Calculated properties

## O-site N dopant in low-density a-InGaZnO4 (5.53 g/cc), at an O site originally bonded to Ga at 1.86 Å, Zn at 1.94 Å, In at 2.32 Å, In at 2.40 Å, Fermi level at the conduction band minimum, against ½N2 and ½O2
HSE06 results
remark: a learned potential made the glass; not checked against measurements, and a related check on crystals missed; one site in one model
formation energy (charge +1): 5.99 eV
formation energy (charge -1): 3.87 eV

## SiHOCH(CH2N(CH3)2)(CH3) adsorbed at the (111) facet of Cu
optB88-vdW//rev-vdW-DF2 results
remark: the same calculation in rev-vdW-DF2 missed its lab check
formation energy (against CH4(g), NH3(g), H2O(g), SiH4(g) and H2(g)): 2.72 eV

## SiH3SiHSiH3* on Si-terminated TiSi(210) (cell axes b < c < a)
RPBE//rev-vdW-DF2 results
remark: the same calculation in rev-vdW-DF2 missed its lab check
formation energy (against SiH4(g) and H2(g)): -0.72 eV

## atomic H on CH-precovered Ru(0001) (13.8 CH/nm²), 1.02 nm² cell
rev-vdW-DF2 results
remark: this method missed its lab check on clean surfaces
formation energy (against H2(g)): -0.14 eV
change in adsorption energy from the clean surface (positive if weaker): 0.48 eV

## N on O's site in amorphous In-Ga oxide (In:Ga = 1:1), at an O site originally bonded to Ga at 1.83 Å, In at 2.09 Å, In at 2.10 Å, Fermi level at the conduction band minimum, against ½N2 and ½O2
HSE06 results
remark: a learned potential made the glass; not checked against measurements, and a related check on crystals missed; one site in one model
formation energy (charge -1): 4.24 eV

## F at an interstitial site in amorphous In-Ga-Zn oxide (In:Ga:Zn = 4:2:3 at. ratio), at a site where it rests at charge -1 as a fluoride ion, with F bonded to In at 2.25 Å, In at 2.28 Å, Zn at 2.29 Å, Fermi level at the conduction band minimum, against ½F2
HSE06 results
remark: a learned potential made the glass; not checked against measurements; one site in one model
formation energy (charge -1): -3.03 eV

## oxygen adatom on oxygen-precovered molybdenum (110) (11.4 × 10¹⁴ preadsorbed atoms/cm²), 1.75 nm² cell
RPBE//rev-vdW-DF2 results
remark: the same calculation in rev-vdW-DF2 missed its lab check on clean surfaces; the layer rearranges into a lower form than its reference
formation energy (against H2O(g) and H2(g)): -0.49 eV

## O vacancy in the vicinity of the a-In3GaZn2O8/a-Al2O3 interface, 0.4 Å into the amorphous Al2O3 from interface 2, at a site bonded to 2 Al + 2 Zn, Fermi level at the VBM of amorphous In3GaZn2O8, against O2 molecules
HSE06 results
remark: one site in one model; a lower structure may be missing; not checked against measurements
formation energy (charge +2): -1.29 eV

## SiClF2 on Ru/Si-terminated RuSi(110) (CsCl prototype)
RPBE//rev-vdW-DF2 results
remark: the same calculation in rev-vdW-DF2 missed its lab check
formation energy (against HF(g), SiH4(g), HCl(g) and H2(g)): -3.58 eV

## N on O's site in amorphous In-Ga-Zn oxide (In:Ga:Zn = 1:1:2), at an O site originally bonded to Zn at 1.92 Å, Zn at 1.95 Å, In at 2.11 Å, Fermi level at the conduction band minimum, against ½N2 and ½O2
r2SCAN results
remark: a learned potential made the glass; not checked against measurements, and a related check on crystals missed; one site in one model; includes a lasting rearrangement of the glass
formation energy (charge +1): 4.80 eV

## interstitial C defect in the near-interface region of a SiO2/4H-SiC(1-100) stack, 3.9 Å into the 4H-SiC from interface 1, bonded to 1 C + 2 Si at charge +2, bonded to 1 C + 3 Si at charge -2, Fermi level at the VBM of 4H-SiC, against graphite
HISS results
remark: one site in one model; not checked against measurements
formation energy (charge +2): 3.31 eV
formation energy (charge +1): 4.31 eV
formation energy (charge 0): 6.07 eV
formation energy (charge -1): 8.91 eV
formation energy (charge -2): 12.27 eV

## SiC adsorbed on Rh(111)
r2SCAN+rVV10//rev-vdW-DF2 results
remark: the same calculation in rev-vdW-DF2 missed its lab check; the slab's lower magnetic state isn't used
formation energy (against CH4(g), SiH4(g) and H2(g)): 0.45 eV

## N-for-O substitution in amorphous In-Zn oxide with 1 In to every 3 Zn, at an O site originally bonded to Zn at 1.95 Å, Zn at 1.98 Å, Zn at 2.01 Å, In at 2.22 Å, Fermi level at the conduction band minimum, against ½N2 and ½O2
HISS results
remark: a learned potential made the glass; not checked against measurements, and a related check on crystals missed; one site in one model
formation energy (charge +1): 6.28 eV
formation energy (charge -1): 3.46 eV

## interstitial F in amorphous In-Ga-Zn oxide (In:Ga:Zn = 4:1:1), at a site where it rests at charge -1 as a fluoride ion, with F bonded to In at 2.13 Å, In at 2.17 Å, Fermi level at the conduction band minimum, against ½F2
HSE06 results
remark: a learned potential made the glass; not checked against measurements; one site in one model; includes a lasting rearrangement of the glass
formation energy (charge -1): -2.99 eV

## incoming O atom adsorbed on Ir(111) with 3.9 C per nm² already on the surface, 1.03 nm² cell
r2SCAN+rVV10//rev-vdW-DF2 results
remark: the same calculation in rev-vdW-DF2 missed its lab check on clean surfaces; the search may have missed a lower arrangement of the layer
formation energy (against H2O(g) and H2(g)): 0.89 eV
change in adsorption energy from the clean surface (positive if weaker): 0.47 eV

## adsorbed BC on Si-terminated NiSi2(111)
RPBE//rev-vdW-DF2 results
remark: the same calculation in rev-vdW-DF2 missed its lab check
formation energy (against BH3(g), CH4(g) and H2(g)): 2.55 eV